* ScYSi2O7 in C2, on the lattice of ScInSi2O7: r2SCAN lowest q = 0 optical phonon frequency ν_opt (minus sign if imaginary) 122.1 cm⁻¹
* Sr2HfGeO6 in Fm-3m, No. 225: PBEsol lowest q = 0 optical phonon frequency ν_opt (minus sign if imaginary) -96.05 cm⁻¹, average high-frequency dielectric constant 4.329
* CoZrP2 in P4/nmm, No. 129, under uniaxial strain of +1% in the [001] direction: PBE lowest q = 0 optical phonon frequency ν_opt (minus sign if imaginary) 95.92 cm⁻¹
* GdYN2 in P-6m2: PET-OMat-S (machine-learned potential) lowest q = 0 optical phonon frequency ν_opt (minus sign if imaginary) 117.0 cm⁻¹